We ran DD-PBE0 on HSE06 geometries on P on Si's site next to interstitial H in 3C-SiC (F-43m) (3C polytype, charge +1, spin 1/2, about C3v symmetry, nucleus: C with 1 P at 1.77 Å and 3 Si at 1.92 Å, 1.77 Å from the atom with the most spin, mean of 3 alike) (remark: this charge is never the stable one) and found that its isotropic ¹³C hyperfine coupling a is 11.1 MHz, its axial ¹³C hyperfine coupling b (A∥ = a + 2b) is 4.36 MHz and its net spin on the atom (in its Voronoi cell) is 0.041 electrons.
When a boron interstitial defect in gallium monoarsenide (charge -1) is calculated with DFT-r2SCAN, the distance from B to Ga (the nearest Ga) is 2.00 Å, the stretching force constant between B and Ga (the nearest Ga) is 12.2 eV/Å², the distance from B to As (the 2 nearest As) is 2.06 Å, the stretching force constant between B and As (the 2 nearest As) is 7.9 eV/Å², the distance from B to Ga (the 2nd nearest Ga) is 2.15 Å and the stretching force constant between B and Ga (the 2nd nearest Ga) is 6.1 eV/Å².
When a gold interstitial defect in alpha-quartz germanium(IV) oxide (P3121) (with the pure elements as reservoirs) is calculated with DFT-HSE06 (remark: a lower state may be missing; not checked against measurements), the formation energy with Fermi level in mid gap is 2.31 eV, the most stable charge with Fermi level in mid gap is 1 e, the formation energy with Fermi level at valence band top (charge +3) is -2.46 eV, the formation energy with Fermi level at valence band top (charge +2) is -1.80 eV, the formation energy with Fermi level at valence band top (charge +1) is -0.48 eV and the formation energy with Fermi level at valence band top (charge -1) is 8.62 eV.
We ran HSE06//r²SCAN+rVV10 on NH2-functionalized reconstructed α-cristobalite SiO2(101) after replacing 3.7 NH2 per square nanometre with F (1.63 nm² cell) (remark: the surface is metastable, as it has a lower form) and found that its shift of the vacuum level from the unmodified surface (against the potential deep in the slab) is 1.93 eV.
We ran ωB97X-D3(BJ) on the homogeneous gas reaction in which RuF5 and Al(C2H5)3 swap ligands to yield Ru(C2H5)F4 and Al(C2H5)2F (remark: spin-contaminated) and found that its transition-state entropy at 298 K and 1 bar (relative to the separated reactants, quartet path) is -162.9 J/(mol K) and its zero-point contribution to the transition-state enthalpy (relative to the separated reactants, quartet path) is -1.1 kJ/mol.
When a boron-on-nitrogen antisite defect neighboring a hydrogen interstitial defect in h-boron nitride (P63/mmc) (at the measured lattice, charge +1) is calculated with DFT-r2SCAN, the Bader charge of B (one atom 0.6 Å from the defect's centre) is -0.39 e, the Bader charge of B (one atom 1.5 Å from the defect's centre) is 2.10 e, the Bader charge of B (mean over 2 atoms 2.0 Å from the defect's centre) is 1.92 e, the Bader charge of N (mean over 2 atoms 2.4 Å from the defect's centre) is -2.18 e, the Bader charge of B (one atom 2.5 Å from the defect's centre) is 2.21 e and the Bader charge of N (one atom 2.7 Å from the defect's centre) is -2.20 e.
When AlSb (F-43m) at a substitutional Cd doping level of 2.7×10²⁰ cm⁻³ (Al-site dopant fraction x = 1.56%) (periodic array of neutral dopants, at the undoped r2SCAN+rVV10 lattice) is calculated with DFT-r2SCAN (remark: not checked against measurements), the mean linear lattice strain if the cell were freed is 0.069 %, the linear lattice strain per dopant density is 2.56 Å³ and the theoretical change in the band gap from the dopants' lattice strain alone is 0.003 eV.
When a single adatom of In at a step of type A (square microfacet) on Ag(111) is calculated with transition-state theory on PBEsol with r²SCAN+rVV10's prefactor (remark: the same calculation in r2SCAN+rVV10 missed its lab check on barriers; the prefactor is assumed, and may be tenfold off), the rate per path of descending the step by exchange (25 °C) is 1.1e+08 s⁻¹, the rate per path of descending the step by exchange (100 °C) is 6.8e+08 s⁻¹, the rate per path of descending the step by exchange (250 °C) is 5.4e+09 s⁻¹ and the rate per path of descending the step by exchange (400 °C) is 1.7e+10 s⁻¹.
When fluorine replacing oxygen neighboring yttrium replacing zirconium in hafnium zirconate (Pc) (polar orthorhombic phase, Hf and Zr in alternate (001) planes, charge +1, spin 1/2, on the O site with 1 Hf and 2 Zr at a mean 2.11 Å, about C1 symmetry, nucleus: O with 2 Hf at 2.09 to 2.13 Å and 1 Zr at 2.19 Å, 2.7 Å from the atom with the most spin) is calculated with DFT-HSE06 (remark: a lower, rearranged state exists), the principal ¹⁷O hyperfine value (smallest in size) is 0.20 MHz, the principal ¹⁷O hyperfine value (middle in size) is 0.42 MHz, the principal ¹⁷O hyperfine value (largest in size) is -22.9 MHz and the core-polarization part of the isotropic ¹⁷O hyperfine coupling is 6.46 MHz.
When a Zn atom (bonded to 4 O; 3.53 Å from the defect) at an O vacancy (charge +2; the missing O was bonded to 1 In and 2 Ga; nearest metals In at 2.3 Å, Ga at 2.3 Å, Ga at 2.4 Å, In at 2.9 Å and In at 3.4 Å) in amorphous In-Ga-Zn oxide (In:Ga:Zn = 3:2:1) is calculated with DFT-r2SCAN (remark: such values missed their lab check; a learned potential made the glass; includes a lasting rearrangement of the glass), the quadrupole coupling C_Q of ⁶⁷Zn is 23.4 MHz and the field-gradient asymmetry η is 0.68.
We ran rev-vdW-DF2 on the H adatom on Ni/Si-terminated NiSi(111) at an initial I coverage of 6.0 nm⁻² (1.16 nm² cell) (remark: this method missed its lab check on clean surfaces) and found that its formation energy (against H2(g)) is -0.22 eV and its change in adsorption energy from the clean surface (positive if weaker) is 0.38 eV.
When an O atom (in OH; bonded to H, and to Si of the surface; donating an H bond to N) of reacted HCOOH (split into OH (on Si) and CHO (on N and Si)) on bare β-Si3N4(0001) (coverage 0.67 per nm²) is calculated with r²SCAN on r²SCAN+rVV10 geometries (remark: the surface is metastable, as it has a lower form; other products may be lower), the Bader charge of O (ground state) is -1.49 e, the Bader charge of O (with the core hole, counting its charge) is -0.88 e and the adsorbate's gain of Bader electrons with the core hole (which overstates the charge transfer) is 0.25.